Calculated properties

Crystal & System & Functional & Remark & Result \\
\hline
Mg(NH$_2$)⁻ formation through loss of neutral NH$_2$ in DEA to gaseous Mg(NH$_2$)$_2$ & - & ωB97M-V//ωB97X-D3(BJ) & not checked against measurements & thermochemical threshold at 0 K 2.60 eV \\
SiO2 on the polar faces of 4H-SiC (model 4) & Si atom (bonded to 4 C at 1.78 to 1.92 Å; 1.8 Å from the defect's centre; 1.4 Å into the 4H-SiC from the interface at the C face (000-1) of 4H-SiC) at a C dangling bond (backed by three Si) (charge -1; 0.9 Å into the 4H-SiC from the interface at the C face (000-1) of 4H-SiC) in a stack & HSE06 ΔSCF & atoms' shifts narrowly missed their lab check; one small model of the interface; the frozen core made Si's shifts 12% too large in test molecules & Si 2p binding energy shift with respect to the same atom without the defect -0.99 eV \\
melt-quenched amorphous InGaZnO$_4$ (quench rate 270 K/ps) & Ga atom (neighbours O at 1.78, 1.80 and 1.80 Å; nearest metal Ga at 3.17 Å; 2.43 Å from the defect) at an O vacancy (charge +2; the missing O was bonded to 1 In, 1 Ga and 2 Zn; nearest metals In at 2.2 Å, Ga at 2.4 Å, Zn at 2.4 Å, Zn at 2.5 Å and In at 3.6 Å) & r²SCAN & not checked against measurements; a learned potential made the glass; without the cell's charged background, about 0.2 eV higher per unit of positive charge; with the core hole its sign may differ & Ga 1s BE shift (initial state only) vs. mean Ga BE of the defect-free film 1.43 eV; initial-state ΔBE(Ga 1s) vs. the same atom without the defect 1.25 eV \\
SiO$_2$(101) surface (α-cristobalite) bearing 4.9 OH/nm² as single silanols & reaction O-SiMe2(NMe2)* + H → O-SiMe(NMe2)* + CH4 (ligand's removal by a hydrogen atom; following O-H* + SiMe2(NMe2)2 → O-SiMe2(NMe2)* + HNMe2; the grafted Si is bonded to one O of the surface), surface supercell of 1.63 nm² & ωB97M-V//r²SCAN+rVV10 with a CCSD(T) cluster correction & not checked against measurements & adsorption energy before reaction (negative if bound) 0.02 eV; reaction energy from separated reactants to separated products -0.55 eV; pre-desorption reaction energy, from separated reactants to adsorbed products -0.74 eV; energy required to desorb the gaseous product 0.19 eV \\